compound; system; method; result
solid Sn2(NEt2)2(Me)4Cl2; molecular crystal, space group C2/c, 4 formula units per primitive cell; rev-vdW-DF2; "mean Sn-Cl bond length 2.580 Å; mean Sn-C bond length 2.156 Å; mean Sn-N bond length 2.300 Å; shortest intermolecular Cl-H contact 2.71 Å; shortest intermolecular H-H contact 2.15 Å; shortest intermolecular C-H contact 2.85 Å"
solid Sn(C5H11)2Cl2 (C5H11 has SMILES [CH2-]CCCC); molecular crystal, space group P212121, 4 formula units per primitive cell, an ordered model of a disordered crystal; rev-vdW-DF2; "mean Sn-Cl bond length 2.474 Å; mean Sn-C bond length 2.169 Å; shortest intermolecular Cl-H contact 2.70 Å; shortest intermolecular H-H contact 2.13 Å; shortest intermolecular Cl-C contact 3.50 Å; shortest intermolecular Sn-Cl contact 3.10 Å"